| Crystal | System | Method | Remark | Formation energy shift for q = -1 at EF = EV under +2% in-plane biaxial strain on (001), energetically preferred orientation [meV] |
|---|---|---|---|---|
| diamond cubic Si | nearest-neighbor Bi_Si–C_Si pair, ground-state configuration in each charge state | HSE06 | a charge isn't stable at this strain | -108 |